DFT results

Te2TlY in R-3m, temperature: 300; Boltzmann equation in r2SCAN; directionally averaged lattice contribution to the thermal conductivity at 300 K (DFT, r2SCAN): 1.05 W/(m K); lattice contribution to the thermal conductivity along the least conducting axis at 300 K, calculated by solving the BTE with the r²SCAN functional: 0.90 W/(m K); ratio of maximum to minimum directional lattice thermal conductivity at 300 K from the Boltzmann transport equation with the r2SCAN functional: 1.26; average relative linewidth ⟨Γ/ω⟩ at 300 K from the r2SCAN phonon Boltzmann equation: 3.62 %; off-diagonal share of the lattice thermal conductivity at 300 K from r2SCAN Boltzmann transport: 6.45 %